We ran r²SCAN on an In atom (with a share of the trapped electrons; neighbours O at 2.09, 2.13, 2.16, 2.23 and 2.38 Å; nearest metal In at 2.88 Å; 2.01 Å from the defect) at an O vacancy (charge 0; the missing O was bonded to 3 In; nearest metals In at 1.9 Å, In at 2.0 Å, In at 2.1 Å, Zn at 2.9 Å and Ga at 3.4 Å) in a-InGaZnO₄ model prepared by cooling at 3 K/ps (remark: such values missed their lab check, which had only other elements; a learned potential made the glass) and found that its quadrupole coupling C_Q of ¹¹⁵In is -128 MHz and its field-gradient asymmetry η is 0.64. When F on C's site next to a vacancy of Si in 4H-SiC (space group P63mc) (in its lowest form at each charge) is calculated with r²SCAN (remark: not checked against measurements), the lowest principal value of the elastic dipole (positive if it expands the crystal) (charge 0) is 0.3 eV, the middle principal value of the elastic dipole (positive if it expands the crystal) (charge 0) is 6.0 eV and the highest principal value of the elastic dipole (positive if it expands the crystal) (charge 0) is 8.8 eV. When the reaction ZrCp(NMe2)3 → ZrC11H23N3* (in which the surface's N-Si bond parts; ZrCp(NMe2)3 = (cyclopentadienyl)tris(dimethylamido)zirconium) on a-Si₃N₄ with an areal density of 4.3 per nm² for NH₂ and 4.3 per nm² for NH (lateral cell area: 1.16 nm²) is calculated with r2SCAN+rVV10 (remark: this method missed its lab check on barriers; its edge-sharing tetrahedra may be unusually reactive; one patch of a glass that a learned potential made; the slab has a lower form), the activation barrier (from the adsorbed state) is 1.59 eV and the transition-state energy (relative to the separated reactants) is 0.49 eV. When an interstitial Sb in p-OSG (SiCOH), CH3/Si = 2/3 (0 charge state, average over supercells) is calculated with PBEsol on r2SCAN geometries (remark: not checked against measurements; the glass is a bond-switching model; charge or spin leaves the guest in some cells; a saddle is unconfirmed), the barrier to migrate 10 Å from its lowest site is 2.30 eV. When the gas-phase reaction Rh(EtCp)(cod) → Rh(cyclo[C(CH2)CHCHCHCH])(cod) + CH3 (cod: 1,5-cyclooctadiene) is calculated with ωB97M(2)//PBE0-D3(BJ) (remark: not checked against measurements), the reaction enthalpy at 298 K is 339.2 kJ/mol. We ran HSE on interstitial F in B-Ta2O5 (space group C2/c) (remark: a lower state may be missing; the guest may have taken a host atom's site; this method missed its lab check) and found that its highest stable charge is 3 e. We ran r2SCAN+rVV10 on free-standing defect-free H-phase WSe₂ monolayer with one Ti adatom, at 6% biaxial tensile strain (remark: this method missed its lab check) and found that its binding energy (at its deepest site, against the free atom, positive if bound) is 4.80 eV and its energy relative to bulk Ti (at its deepest site) is 0.08 eV. When the reaction Mo(cyclo[CCHCHCHCHCH])* → Mo* + cyclo[CCHCHCHCHCH]* on Si-terminated tetragonal MoSi2(112) is calculated with harmonic transition-state theory on r2SCAN+rVV10//rev-vdW-DF2 (remark: the same calculation in rev-vdW-DF2 missed its lab check on barriers; DFT didn't follow the whole path), the log10 of the forward rate constant in s⁻¹ (200 °C) is -6.3, the log10 of the forward rate constant in s⁻¹ (300 °C) is -2.8, the log10 of the forward rate constant in s⁻¹ (400 °C) is -0.4 and the log10 of the backward rate constant in s⁻¹ (300 °C, per site at unit coverages) is 10.2.